{"formula": "AgMgSrBa", "sg": "F-43m", "xc": "r²SCAN", "reflectance at 450 nm [%]": 54, "reflectance at 550 nm [%]": 45, "reflectance at 633 nm [%]": 30, "reflectance at 650 nm [%]": 30}
{"formula": "MoGe", "sg": "P213", "xc": "r²SCAN", "reflectance at 450 nm [%]": 50, "reflectance at 550 nm [%]": 49, "reflectance at 633 nm [%]": 43, "reflectance at 650 nm [%]": 41}
{"formula": "La3In4Ga2", "sg": "C2/m", "xc": "r²SCAN", "reflectance at 450 nm [%]": 47, "reflectance at 550 nm [%]": 46, "reflectance at 633 nm [%]": 47, "reflectance at 650 nm [%]": 47}
{"formula": "HfNi4Si2", "sg": "P42/mnm", "xc": "r²SCAN", "reflectance at 450 nm [%]": 46, "reflectance at 550 nm [%]": 53, "reflectance at 633 nm [%]": 60, "reflectance at 650 nm [%]": 61}
{"formula": "IrNi3Hf4", "sg": "Pm", "xc": "r²SCAN", "reflectance at 450 nm [%]": 49, "reflectance at 550 nm [%]": 54, "reflectance at 633 nm [%]": 54, "reflectance at 650 nm [%]": 54}
{"formula": "W7Ta", "sg": "R-3m", "xc": "r²SCAN", "reflectance at 450 nm [%]": 52, "reflectance at 550 nm [%]": 55, "reflectance at 633 nm [%]": 57, "reflectance at 650 nm [%]": 58}
{"formula": "InPtCoSc", "sg": "F-43m", "xc": "r²SCAN", "reflectance at 450 nm [%]": 42, "reflectance at 550 nm [%]": 47, "reflectance at 633 nm [%]": 47, "reflectance at 650 nm [%]": 49}
{"formula": "Nb2TaAs", "sg": "I-4", "xc": "r²SCAN", "reflectance at 450 nm [%]": 54, "reflectance at 550 nm [%]": 55, "reflectance at 633 nm [%]": 56, "reflectance at 650 nm [%]": 57}
{"formula": "AlNi", "sg": "P213", "xc": "r²SCAN", "reflectance at 450 nm [%]": 55, "reflectance at 550 nm [%]": 45, "reflectance at 633 nm [%]": 42, "reflectance at 650 nm [%]": 43}
{"formula": "TiMnIrZn", "sg": "F-43m", "xc": "r²SCAN", "reflectance at 450 nm [%]": 49, "reflectance at 550 nm [%]": 45, "reflectance at 633 nm [%]": 45, "reflectance at 650 nm [%]": 47}
{"formula": "VFeNiAl", "sg": "F-43m", "xc": "r²SCAN", "reflectance at 450 nm [%]": 63, "reflectance at 550 nm [%]": 58, "reflectance at 633 nm [%]": 55, "reflectance at 650 nm [%]": 55}
{"formula": "PdNbGe", "sg": "Pnma", "xc": "r²SCAN", "reflectance at 450 nm [%]": 48, "reflectance at 550 nm [%]": 54, "reflectance at 633 nm [%]": 53, "reflectance at 650 nm [%]": 52}
{"formula": "YNiRuB2", "sg": "I-4m2", "xc": "r²SCAN", "reflectance at 450 nm [%]": 45, "reflectance at 550 nm [%]": 51, "reflectance at 633 nm [%]": 51, "reflectance at 650 nm [%]": 50}
{"formula": "Ga2Cu4Sr3", "sg": "C2/m", "xc": "r²SCAN", "reflectance at 450 nm [%]": 57, "reflectance at 550 nm [%]": 63, "reflectance at 633 nm [%]": 63, "reflectance at 650 nm [%]": 63}
{"formula": "YAu3Zn2", "sg": "P63/mmc", "xc": "r²SCAN", "reflectance at 450 nm [%]": 52, "reflectance at 550 nm [%]": 69, "reflectance at 633 nm [%]": 71, "reflectance at 650 nm [%]": 71}
{"formula": "AuPtZr4", "sg": "P4/mcc", "xc": "r²SCAN", "reflectance at 450 nm [%]": 53, "reflectance at 550 nm [%]": 59, "reflectance at 633 nm [%]": 61, "reflectance at 650 nm [%]": 62}
{"formula": "Ta5Zr", "sg": "Cmmm", "xc": "r²SCAN", "reflectance at 450 nm [%]": 40, "reflectance at 550 nm [%]": 37, "reflectance at 633 nm [%]": 63, "reflectance at 650 nm [%]": 68}
{"formula": "YPd5Ga7", "sg": "Imm2", "xc": "r²SCAN", "reflectance at 450 nm [%]": 50, "reflectance at 550 nm [%]": 53, "reflectance at 633 nm [%]": 58, "reflectance at 650 nm [%]": 59}
{"formula": "Ir2RhTi3", "sg": "P4/mmm", "xc": "r²SCAN", "reflectance at 450 nm [%]": 53, "reflectance at 550 nm [%]": 53, "reflectance at 633 nm [%]": 53, "reflectance at 650 nm [%]": 53}
{"formula": "CuTb2Ge6", "sg": "Amm2", "xc": "r²SCAN", "reflectance at 450 nm [%]": 60, "reflectance at 550 nm [%]": 62, "reflectance at 633 nm [%]": 63, "reflectance at 650 nm [%]": 63}
{"formula": "Sn3Au2Sr2", "sg": "Cmcm", "xc": "r²SCAN", "reflectance at 450 nm [%]": 53, "reflectance at 550 nm [%]": 54, "reflectance at 633 nm [%]": 50, "reflectance at 650 nm [%]": 49}
{"formula": "Ba2Ge3", "sg": "Imm2", "xc": "r²SCAN", "reflectance at 450 nm [%]": 42, "reflectance at 550 nm [%]": 35, "reflectance at 633 nm [%]": 33, "reflectance at 650 nm [%]": 33}
{"formula": "Y2SrSe3", "sg": "P-3m1", "xc": "r2SCAN+rVV10", "reflectance at 450 nm [%]": 7, "reflectance at 550 nm [%]": 32, "reflectance at 633 nm [%]": 60, "reflectance at 650 nm [%]": 63}
{"formula": "In3Pt", "sg": "Pnma", "xc": "r²SCAN", "reflectance at 450 nm [%]": 69, "reflectance at 550 nm [%]": 69, "reflectance at 633 nm [%]": 69, "reflectance at 650 nm [%]": 69}
{"formula": "Pd3Ca4Si", "sg": "Pmm2", "xc": "r²SCAN", "reflectance at 450 nm [%]": 47, "reflectance at 550 nm [%]": 53, "reflectance at 633 nm [%]": 53, "reflectance at 650 nm [%]": 52}
{"formula": "Ga4Cu3RuY2", "sg": "P-4m2", "xc": "r²SCAN", "reflectance at 450 nm [%]": 52, "reflectance at 550 nm [%]": 54, "reflectance at 633 nm [%]": 60, "reflectance at 650 nm [%]": 62}
{"formula": "AlRu3Ti4", "sg": "Pmmm", "xc": "r²SCAN", "reflectance at 450 nm [%]": 57, "reflectance at 550 nm [%]": 57, "reflectance at 633 nm [%]": 57, "reflectance at 650 nm [%]": 57}
{"formula": "Ga8Au2Pt3", "sg": "Cmmm", "xc": "r²SCAN", "reflectance at 450 nm [%]": 59, "reflectance at 550 nm [%]": 63, "reflectance at 633 nm [%]": 64, "reflectance at 650 nm [%]": 64}
{"formula": "Sc4Rh2Pd", "sg": "R-3m", "xc": "r²SCAN", "reflectance at 450 nm [%]": 37, "reflectance at 550 nm [%]": 52, "reflectance at 633 nm [%]": 52, "reflectance at 650 nm [%]": 54}
{"formula": "Al3Cu", "sg": "Pnma", "xc": "r²SCAN", "reflectance at 450 nm [%]": 80, "reflectance at 550 nm [%]": 77, "reflectance at 633 nm [%]": 78, "reflectance at 650 nm [%]": 78}
{"formula": "Ga2Pt2Y", "sg": "P4/nmm", "xc": "r²SCAN", "reflectance at 450 nm [%]": 45, "reflectance at 550 nm [%]": 53, "reflectance at 633 nm [%]": 59, "reflectance at 650 nm [%]": 60}
{"formula": "BiAgMg", "sg": "R3m", "xc": "r2SCAN+rVV10", "reflectance at 450 nm [%]": 55, "reflectance at 550 nm [%]": 55, "reflectance at 633 nm [%]": 57, "reflectance at 650 nm [%]": 57}